When an O atom (neighbours In at 2.11 Å (which has 4 O), In at 2.17 Å (5 O), In at 2.21 Å (6 O), In at 2.53 Å (4 O); 3.21 Å from the defect) at an O vacancy (charge +1; the missing O was bonded to 3 In and 1 Zn; nearest metals In at 2.1 Å, In at 2.5 Å, Zn at 2.6 Å, In at 2.9 Å and Zn at 3.4 Å) in amorphous In-Zn oxide (In:Zn = 1:1) is calculated with HSE06 on r²SCAN geometries (remark: not checked against measurements; a learned potential made the glass; it may ionize in a larger cell; this form is never the stable one in HSE06), the ¹⁷O isotropic hyperfine coupling constant is -110 MHz, the oxygen-17 principal hyperfine parameter A of smallest magnitude is -97.0 MHz, the intermediate-magnitude ¹⁷O A-tensor principal component is -98.0 MHz and the principal ¹⁷O HFCC (largest in magnitude) is -133 MHz.

We ran scalar-relativistic Hartree-Fock on the isolated neutral Y–Cs diatomic system (lowest-energy state found, zero impact parameter, as a function of c.m. collision energy) (remark: not checked against measurements) and found that its classical turning point at 1 eV is 2.880 angstrom, its classical turning point at 3 eV is 2.476 angstrom, its classical turning point at 10 eV is 2.052 angstrom, its classical turning point at 30 eV is 1.683 angstrom, its classical turning point at 100 eV is 1.305 angstrom and its classical turning point at 300 eV is 0.988 angstrom.

We ran HSE06 on C on Ge's site next to interstitial H in diamond-cubic Ge (space group Fd-3m) (in its lowest form at each charge) and found that its (0/-1) charge transition level above the VBM at -1.5% hydrostatic volume change is 0.445 eV, its (0/-1) charge transition level above the VBM at +1.5% hydrostatic volume change is 0.518 eV, its defect level (0/-1) above E_v with -2% biaxial strain in the (001) plane, in the energetically preferred orientation is 0.312 eV, its defect level (0/-1) above E_v with +2% biaxial strain in the (001) plane, in the energetically preferred orientation is 0.362 eV, its CTL (0/-1) from the valence band edge at -1% strain, [110] uniaxial loading, most favourable orientation is 0.401 eV and its CTL (0/-1) from the valence band edge at +1% strain, [110] uniaxial loading, most favourable orientation is 0.457 eV.

When the gas-phase reaction Si(NEt2)4 + NH3 → Si(NH2)(NEt2)3 + HNEt2 is calculated with PBE0-D3(BJ), the size of the imaginary frequency along the reaction coordinate at the transition state is 948 cm^-1, the d(N-H) of the breaking bond in the transition state is 1.363 angstrom, the d(Si-N) of the breaking bond in the transition state is 1.947 angstrom, the TS N-H bond distance (bond being made) is 1.193 angstrom and the TS Si-N bond distance (bond being made) is 2.088 angstrom.

We ran HSE06 ΔSCF on r²SCAN+rVV10 geometries on a C atom (bonded to 3 H and In; one of 3 alike) of intact adsorbed InMe3 on hydroxylated (0001) surface of α-Al₂O₃ with a bridging OH density of 15.3 nm⁻² (adsorbed at an areal density of 0.73/nm²) (remark: not checked against measurements) and found that its E_B(C 1s) − E_B(C 1s, C bonded to 3 H and In in gas-phase InMe3) is -1.44 eV.

We ran PBE0-D3(BJ) on r²SCAN+rVV10 geometries on the reaction B-O + HF → B-F + H-O of one molecule with one B-O bond in borophosphosilicate glass with a 3:2:14 molar ratio of boron to phosphorus to silicon (model composition Si₂₈B₆P₄O₇₅) (at a representative 1.36 Å B–O bond, attacked B coordinated by 3 O, leaving O by 1 B and 1 Si, B–O–Si angle 127°) (remark: not checked against measurements; the glass is a bond-switching model) and found that its initial-state energy (molecule next to the bond) referenced to the free gas and the bare glass is -0.62 eV.

When the gas-phase reaction GeF3Cl → GeF3 + Cl is calculated with r²SCAN-D4//PBE0-D3(BJ), the bond-breaking enthalpy at 298 K is 384.0 kJ/mol.

When pyridine adsorbed on the clean Ir(111) surface (0.98 intact molecules per nm²) is calculated with r²SCAN+rVV10, the Bader charge on the adsorbate (net, positive for electron loss) is -0.29 e and the ΔΦ is -1.01 eV.

We ran transition-state theory on RPBE with r²SCAN+rVV10's prefactor on a single W adatom at a close-packed step of Mo(110) (remark: the same calculation in r2SCAN+rVV10 missed its lab check on barriers) and found that its per-path rate constant for adatom hopping on the terrace at 25 °C is 2.0 s⁻¹, its per-path rate constant for adatom hopping on the terrace at 100 °C is 480 s⁻¹, its per-path rate constant for adatom hopping on the terrace at 250 °C is 250000 s⁻¹ and its per-path rate constant for adatom hopping on the terrace at 400 °C is 8.2e+06 s⁻¹.

When the band of the bend of OH bonded to Hf (the higher in wavenumber of 2 such; one mode per cell) at the reacting site after the step O-H* + HfI4 → O-HfI3* + HI on hydroxylated monoclinic HfO2(-111), with 2.3 terminal OH and 2.3 bridging OH per nm² (1.3 nm² cell) is calculated with rev-vdW-DF2 (remark: such values missed their lab check in r2SCAN+rVV10; the product may have lower forms), the ν̃_harm is 696 cm^-1.

When the reaction O-[C5H13O2Si]* + Hf(NMe2)4 → O-Hf(NMe2)3* + [C5H13O2Si]NMe2* (Hf(NMe2)4 = tetrakis(dimethylamido)hafnium) at a full inhibitor layer of trimethoxy(propyl)silane (bound by Si(nPr)(OMe)3 + H* → SiC5H13O2* + CH4O; 2.3 per nm²), less one molecule per cell, on hydroxylated monoclinic ZrO₂ (1̄11) surface with a bridging OH density of 4.5 nm⁻² (simulation cell cross-section 1.33 nm²) is calculated with rev-vdW-DF2//r²SCAN+rVV10 (remark: not checked against measurements; from a constrained structure, not a true saddle; the true top may be higher), the transition-state energy relative to the separated reactants is 0.71 eV and the transition-state energy relative to the adsorbed state is 2.34 eV.

When the B–B complex (B_{Si}–B_{Si}) in alpha-quartz SiO₂ (space group P3₂21) (charge -1, C1 symmetry, atom: the defect's B with the longer distance to its nearest O, with 4 O as neighbours) is calculated with r2SCAN, the on-site IFC along the stiffest principal axis (rest of the lattice fixed) is 31.4 eV/Å², the on-site force constant along the intermediate principal axis (all other atoms fixed) is 28.6 eV/Å² and the lowest eigenvalue of the single-atom Hessian (all other atoms frozen) is 16.4 eV/Å².

When an O atom (of a hydroxyl; neighbours Zn at 2.11 Å (which has 5 O), In at 2.24 Å (6 O), Zn at 2.48 Å (5 O); H at 0.988 Å; 0.99 Å from the defect) at interstitial H (charge -1; as a hydroxyl; nearest metals In at 2.5 Å, In at 2.5 Å, In at 2.7 Å, Zn at 2.8 Å and Zn at 2.8 Å) in amorphous InGaZnO4 (cooled at 3 K/ps) is calculated with LAK on r²SCAN geometries (remark: such values missed their lab check; a learned potential made the glass; it may ionize in a larger cell; metals trap two of the electrons, and in HSE06 such forms are almost never as stable as charge +1; includes a lasting rearrangement of the glass), the ¹⁷O quadrupole coupling C_Q (eQV_zz/h) is -5.55 MHz and the electric field gradient asymmetry parameter is 0.61.

When the gas-phase dissociative ionization e⁻ + Ir(acac)(C2H4) → Ir(C2H4)⁺ + acac + 2 e⁻ (acac: acetylacetonato) is calculated with PBE0-D3(BJ)//ωB97X-D3(BJ) (remark: not checked against measurements), the thermochemical threshold at 0 K is 11.17 eV.

When an O vacancy holding one H (charge 0; as H on metal; the missing O was bonded to 2 Ga and 1 Zn; nearest metals Ga at 1.8 Å, Ga at 2.1 Å, Zn at 2.4 Å, Ga at 3.6 Å and Ga at 3.6 Å) in amorphous Ga-Zn-O with Ga:Zn = 2:1 is calculated with HSE06 on r²SCAN geometries (remark: not checked against measurements; a learned potential made the glass; it may ionize in a larger cell; this form is never the stable one in HSE06), the standard deviation σ of the entire In, Ga and H hyperfine pattern in ESR is 154.8 mT, the standard deviation of the full EPR spectrum due to In, Ga and H hyperfine splittings excluding the largest-contributing nucleus is 11.3 mT and the normalized participation ratio of the spin density (~170-atom cell) is 0.020.

When tricarbonyl(trimethylenemethane)ruthenium adsorbed on bare NiSi(010), in the setting Pnma, whose b is the shortest axis (1.13 nm² cell) is calculated with r²SCAN+rVV10 (remark: not checked against measurements; a lower, reacted state exists; the adsorbed molecule has a nearly broken bond; the slab has a lower form), the adsorption energy for molecular (undissociated) adsorption, negative if favorable is -1.98 eV.